compound; space group; case; method; remark; isotropic hyperfine coupling constant of ¹⁷⁷Hf [MHz]; ¹⁷⁷Hf dipolar HFC A_dip (A∥ = A_iso + 2A_dip) [MHz]
HfO2; Pca21; interstitial H, charge 0, spin 1/2, about C1 symmetry, nucleus: Hf with 7 O at 2.03 to 2.27 Å, 4.66 Å from the atom with the most spin; hybrid DFT (HSE06); "hardly checked against measurements for such a metal; this charge is never the stable one; the electron may be partly the host's own; the orbital term is left out, and may be large; the isotropic part lacks core polarization"; 20.5; 0.64